We ran r2SCAN ΔSCF on r2SCAN+rVV10 geometries on a B atom (in BCl2; bonded to 2 Cl, and to 3 W of the surface) of the adsorbed product of the step BCl3 → BCl2* + Cl* on bare W(110) surface (coverage 0.88 per nm²) (remark: its lab check passed, but had no case like this; the product may have lower forms) and found that its B 1s BE (vs. E_F, one-point calibration to experiment) is 189.67 eV.
We ran harmonic transition-state theory on r2SCAN+rVV10//rev-vdW-DF2 on the loss of one O atom from adsorbed MoO2I2 to the Mo(110) surface, leaving MoOI2* and O*, at an iodine precoverage of 5.3 atoms per nm² (1.12 nm² cell) (remark: the same calculation in rev-vdW-DF2 missed its lab check on clean surfaces' barriers; the barrier may be too high, as the path starts above the reactants' lowest state; the layer rearranges into a higher form than its reference, and a lower one may exist; may be too fast, as any rise to the separated fragments isn't counted) and found that its log10(reaction probability per collision from the gas) at 300 °C, site blocking by the layer ignored is 0.0.
We ran r2SCAN+rVV10 on TiO2:P,N (rutile, 1 P_Ti + 1 N_O in 16 f.u.) (lowest arrangement found, stress-free, space group Cm, the ideal rutile cell's axes a ≤ b) (remark: not checked against measurements; the rutile cell is partly reconstructed; the rutile cell can't hold a distortion that may lower it; the cell is polar, so this may be a frozen ferroelectric's response; undoped rutile TiO2 comes out much too soft; includes local shifts around the defects) and found that its polarization estimated from nominal ionic charges is 32.0 μC/cm2.
We ran B3LYP-D4/C-PCM on the first transition state in the aqueous cleavage of the Ge-O bond of Ge(OH)3-OH by H2O2 (keeping its O-O bond) (3 further explicit waters, etchant at 1 mol/L, associative path; at this point: Ge-O forms and H transfer) and found that its length of the Ge–O bond to the leaving group is 1.823 angstrom, its imaginary frequency (absolute value) is 440 cm⁻¹, its internuclear distance of the nascent Ge–O bond is 2.069 angstrom and its angle of the bond being formed to the leaving-group bond is 82 °.
When gallium replacing platinum at the 60-degree (1/2)⟨110⟩ dislocation in Pt (Fm-3m) (Burgers vector 1/2⟨110⟩, line along ⟨110⟩, glide plane (111), one defect per 8.3 Å of line) is calculated with PBEsol, the d_NN(Ga) at the dislocation core is 2.54 angstrom, the Löwdin Q(Ga), core site is -0.66 e, the core-centre distance of the minimum-energy site is 2.2 angstrom and the percentage excess in Voronoi volume at its preferred site in the pristine core is 7.7 %.
When the reaction Al(hfac)(CH3)* → Al(CH3)* + hfac* on Al/Cu-terminated θ-CuAl2(101) (hfac: hexafluoroacetylacetonate) is calculated with harmonic transition-state theory on RPBE//rev-vdW-DF2 (remark: the surface itself rearranges; the saddle has no imaginary mode on a rigid slab), the log10 of the reverse reaction rate per site in s⁻¹ at unit coverages and 300 °C is 12.0.
We ran rev-vdW-DF2 on an ordered monolayer of the phosphonic acid C11H25O3P (R-PO(OH)2 → RPO3H* + ½ H2, R = undecyl) on clean silver (111) surface (remark: not checked against measurements; a small difference, which magnifies errors) and found that its energy change per molecule added on taking the packing density from 3.47 to 3.97 per nm² (negative if energy is released) is -2.4 eV and its energy change per molecule added on taking the packing density from 3.97 to 4.63 per nm² (negative if energy is released) is -1.5 eV.
When Be on the Al site complexed with Hf on the Al site in aluminum nitride (AlN) (charge 0, atom: N with 1 Be at 1.84 Å, 2 Al at 1.87 Å and 1 Hf at 2.00 Å, 1.8 Å from the defect) is calculated with r2SCAN, the net Bader charge on N in the ground state is -2.15 e and the defect-induced change in the Bader charge on nitrogen is 0.25 e.
We ran ωB97M-V/SMD//B3LYP-D4 on the intermediate in the aqueous cleavage of the Ga-N bond of Ga(OH)F(H2O)-NHGa(OH)2(H2O) (a cluster model of GaN) by HF with H3O⁺ (3 further explicit waters, etchant at 1 mol/L, its parts already together, a path on which the metal first binds the new group; at this point: with the bond whole and a new group other than water on the metal) and found that its Wiberg bond order (WBO) of the gallium–nitrogen bond to the leaving group is 0.54, its IAO partial charge of the central Ga is 1.43 e and its partial charge on the leaving nitrogen from intrinsic atomic orbital analysis is -0.95 e.
We ran r2SCAN+rVV10 on rutile TiO2 with 2 Sc_Ti and 1 V_O per 8-f.u. cell (lowest arrangement found, (110) film clamped to the lattice of RuO2, space group Imm2) (remark: not checked against measurements; for one orientation of the dopants; the film keeps a shear from its dopants' order) and found that its in-plane misfit strain from the basal lattice constant (tensile positive) is -3.69 % and its strain applied to the film plane via the c lattice parameter (tension positive) is 1.68 %.
When interstitial Pt in wurtzite GaN (P63mc) (charge +3, spin 1/2, about C1 symmetry, nucleus: N with 4 Ga at 1.96 to 2.03 Å and 1 Pt at 2.39 Å, 2.39 Å from the atom with the most spin) is calculated with r2SCAN on HSE06 geometries (remark: this charge is never the stable one), the net spin within the atom's Voronoi cell is 0.219 electrons.
We ran r2SCAN on an In atom (bonded to 6 O; to 7 O without the defect; 2.30 Å from the defect) at an O vacancy (charge +2; the missing O was bonded to 2 In and 1 Ga; nearest metals Ga at 2.2 Å, In at 2.3 Å, In at 2.4 Å, Zn at 3.0 Å and In at 3.0 Å) in amorphous In-Ga-Zn oxide (In:Ga:Zn = 4:1:1) (remark: such values missed their lab check, which had only other elements; a learned potential made the glass; includes a lasting rearrangement of the glass) and found that its ¹¹⁵In nuclear quadrupole coupling constant (C_Q) is -130 MHz and its asymmetry parameter η of the electric field gradient tensor is 0.86.